Substitutional Ti on the Hf site complexed with substitutional F on the O site in monoclinic hafnia (P21/c, No. 14) (charge 0, spin 1/2, on the O site with 3 Hf at a mean 2.08 Å, about C1 symmetry, nucleus: Hf with 7 O at 2.06 to 2.26 Å, 3.33 Å from the atom with the most spin) was studied in DFT-HSE06 (remark: hardly checked against measurements for such a metal; the isotropic part lacks core polarization), where its A_iso(¹⁷⁷Hf) equals 8.60 MHz and its dipolar ¹⁷⁷Hf hyperfine coupling constant T (A∥ = a_iso + 2T) equals 0.25 MHz.